First-principles data

Q: What does DFT (PBE) give for hexagonal In<sub>2</sub>Mg<sub>2</sub>O<sub>5</sub> in P6<sub>3</sub>/mmc (ε<sub>biax</sub> = +1% in the (11-20) plane)?
A: The strain energy E<sub>s</sub> is 1.250 meV per atom and the mean in-plane normal stress in the tension-positive convention is 1.659 GPa.

Q: What does DFT (PBEsol) give for rhombohedral silver orthoborate in R32 (uniaxially strained by +1.2% along [0001])?
A: The strain energy E<sub>s</sub> is 0.148 meV per atom and the uniaxial normal stress (compression negative) is 0.506 GPa.

Q: What does r2SCAN+D3(BJ) give for rhombohedral GaInPAs in R3m (ε<sub>biax</sub> = +1% in the (0001) plane)?
A: The strain energy E<sub>s</sub> is 1.997 meV per atom and the mean in-plane normal stress in the tension-positive convention is 1.440 GPa.

Q: What does DFT (PBE) give for monoclinic ordered NbAs<sub>0.25</sub>P<sub>0.75</sub> in C2 (ε<sub>biax</sub> = +1% in the (001) plane)?
A: The strain energy E<sub>s</sub> is 3.874 meV per atom and the mean in-plane normal stress in the tension-positive convention is 3.937 GPa.

Task: estimate the PET-OMAD-S (machine-learned potential) result for MnP-type tungsten phosphide in Pnma (ε<sub>biax</sub> = +0.75% in the (001) plane).
Answer: strain energy E<sub>s</sub> 1.321 meV per atom and mean in-plane normal stress in the tension-positive convention 1.946 GPa

Q: What does PET-MAD-S 1.6+D3(BJ) (machine-learned potential) give for monoclinic Bi<sub>2</sub>Sb<sub>2</sub>Se<sub>3</sub>Te<sub>3</sub> in Cm (ε<sub>biax</sub> = -1.5% in the (001) plane)?
A: The strain energy E<sub>s</sub> is 2.031 meV per atom and the mean in-plane normal stress in the tension-positive convention is -0.722 GPa.

Task: estimate the DFT-LDA result for a sheet of antimony sulfide (uniaxial strain ε<sub>xx</sub> = +4.8%, x ∥ shortest lattice vector).
Answer: strain energy E<sub>s</sub> 13.48 meV per atom and uniaxial stress (tension positive) 3.453 N/m

Task: estimate the MACE-MPA-0 (machine-learned potential) result for tetragonal VTiO<sub>4</sub> in P-42<sub>1</sub>m (ε<sub>biax</sub> = -3% in the (100) plane).
Answer: strain energy E<sub>s</sub> 16.15 meV per atom and mean in-plane normal stress in the tension-positive convention -7.986 GPa

Q: What does DFT-LDA give for ScZnAlO4 in R3m (+1.5% biaxial strain in the (0001) plane)?
A: The strain energy E<sub>s</sub> is 4.453 meV per atom and the mean in-plane normal stress in the tension-positive convention is 4.656 GPa.

Q: What does DFT (PBE) give for rhombohedral ordered PbTe<sub>0.5</sub>S<sub>0.5</sub> in R-3m (under uniaxial strain of +2% in the [11-20] direction, other dimensions fixed)?
A: The strain energy E<sub>s</sub> is 2.950 meV per atom and the uniaxial normal stress (compression negative) is 1.475 GPa.

Q: What does SevenNet-0 (machine-learned potential) give for rhombohedral ErLaPAs in R3m (uniaxially strained by +1% along [0001])?
A: The strain energy E<sub>s</sub> is 0.588 meV per atom and the uniaxial normal stress (compression negative) is 0.737 GPa.

Task: estimate the DFT (PBEsol) result for monoclinic Zn<sub>3</sub>HgS<sub>2</sub>Se<sub>2</sub> in Cm (uniaxially strained by +0.75% along [100]).
Answer: strain energy E<sub>s</sub> 0.224 meV per atom and uniaxial normal stress (compression negative) 0.628 GPa

Q: What does DFT (PBE) give for rhombohedral Si<sub>5</sub>C<sub>3</sub>Ge<sub>2</sub> in R3m (ε<sub>biax</sub> = +2% in the (0001) plane) (remark: doubtful)?
A: The strain energy E<sub>s</sub> is 7.433 meV per atom.

Task: estimate the PET-OMAD-S (machine-learned potential) result for orthorhombic TiSi<sub>3</sub>O<sub>8</sub> in Cmmm (-2.4% biaxial strain parallel to (100), zero out-of-plane strain).
Answer: strain energy E<sub>s</sub> 23.22 meV per atom and mean in-plane normal stress in the tension-positive convention -19.42 GPa

Q: What does PET-OMAD-S+D3(BJ) (machine-learned potential) give for O3-type sodium cobalt oxide (uniaxially strained by +0.8% along [1-100])?
A: The strain energy E<sub>s</sub> is 0.487 meV per atom and the uniaxial normal stress (compression negative) is 2.154 GPa.

Task: estimate the SevenNet-l3i5 (machine-learned potential) result for Sn2Si3Ge5 in I-4m2 (-1.6% uniaxial strain along [110]).
Answer: strain energy E<sub>s</sub> 1.263 meV per atom and uniaxial normal stress (compression negative) -1.002 GPa